DFT results

reaction IrSi(s) + SiHCl3(g) → 1/4 Ir4Si5(s) + 3/4 SiCl4(g) + 1/2 H2(g) / optB88-vdW//rev-vdW-DF2 (remark: not checked against measurements) / electronic energy change of the reaction, ΔE: -0.10 eV / Gibbs free energy of reaction at 200 °C and 1 bar partial pressure of each gas: -0.14 eV / Gibbs free energy of reaction at 300 °C and 1 bar partial pressure of each gas: -0.15 eV / Gibbs free energy of reaction at 400 °C and 1 bar partial pressure of each gas: -0.16 eV